Simulation summary

Within r2SCAN, Ni migration by the interstitial mechanism in Ti2AlC (P63/mmc) is found to have a Ni magnetic moment at the saddle point of 0 Bohr magnetons, a relaxation volume ΔV_rel at the transition state of 7.4 Å^3, a shortest Ni-Al interatomic distance at the saddle point of 2.19 Å and a shortest Ni-Ti interatomic distance at the saddle point of 2.48 Å.

The point defect Ni_Ta in Ta₂AlC (P6₃/mmc) was studied in r2SCAN, where its Ni magnetic moment equals 0 Bohr magnetons, its relaxation volume equals -3.6 Å^3 and its closest Ni-C contact equals 2.13 Å.